DFT results

Within DFT (PBEsol), a (10-10) film of Ba2TiMnSe6 (about 12 Å thick, with Te for the outermost Se) is found to have an avg. NN distance r_NN of 2.638 angstrom, a vertical distance between the top and bottom atoms of 10.55 angstrom and a nearest-neighbour distance from a substitution site to the rest of the slab of 2.618 angstrom.